## Mn2RhB2 [Cmmm]
HSE06 results
net spin moment: 1.57 μB per atom

## In7PAs4Sb2 [R3m]
r2SCAN results
remark: without LO-TO splitting
highest phonon wavenumber at q = 0 (without LO–TO splitting): 306 1/cm

## CSe2 [Cmce], 6 GPa
LDA results
average volume per atom: 18.7 A^3/atom

## GaScN2 [R-3m], +1% uniaxial strain parallel to [0001]
r2SCAN results
directionally averaged lattice thermal conductivity κL at 300 K: 10.59 W/m·K
lattice thermal conductivity perpendicular to the c axis at 300 K: 11.36 W/m·K
phonon thermal conductivity along the c-axis at 300 K: 9.041 W/m·K
directionally averaged lattice thermal conductivity at 300 K without isotope scattering: 10.64 W/m·K